Calculated properties

With SCAN, we obtain for cubic Cr-Al compound Cr3Al (space group Pm-3n, #223) a density of states within about 0.2 eV of the Fermi level of 0.693 states/eV per atom.

With DFT-PBEsol, we obtain for monoclinic ordered ScTa0.5Nb0.5O4 (space group C2, #5) an electron effective mass of 2.62 electron masses.

Calculations on hexagonal Sr-Ag-Ga compound SrAg3Ga2 (space group P6/mmm, #191) with DFT (r2SCAN) yield a volume of 21 Å³ per atom.

With GW (G0W0@r2SCAN), we obtain for CrVO4-type InVO4 a calculated band gap of 5.4 eV.

Calculations on hexagonal cobalt molybdenum nitride (CoMoN2) (space group P6_3mc, #186) with DFT-PBEsol yield a bulk modulus of 301 GPa.

With DFT-PBEsol, we obtain for tetragonal ordered CsLiSe0.5Te0.5 (space group P4mm, #99) a static dielectric constant of 9.

Calculations on rhombohedral Zr-Nb-Ir compound Zr3Nb3Ir2 (space group R32, #155) with DFT-PBEsol (remark: doubtful: the average over energy may be far from the value at the Fermi level itself, and can even change the other way) yield a density of states within about 0.2 eV of the Fermi level of 0.794 states/eV per atom.

With SCAN+rVV10, we obtain for CrB-type NbB (+1.5% shear strain between [001] and [010]) a density of states within about 0.2 eV of the Fermi level of 0.223 states/eV per atom, a mean Fermi velocity of 6.228 10⁵ m/s, an energy relative to the unstrained cell of 1.561 meV/atom and a shear stress of 2.916 GPa.